When the recoil ejection of TiF4 from the surface of TiN(100) after 2.8 per nm² N-to-3 F replacements on the bare surface (whole-group outward normal kick of TiF4 (shared ligands counted), surface bonds 1 Ti-N + 4 F-Ti, Ti depth 0.20 Å below the highest atom, 0.71 nm² cell at 0 K) is calculated with r2SCAN, the mean partial charge from Bader analysis on the titanium attached to it before momentum transfer is 1.80 e.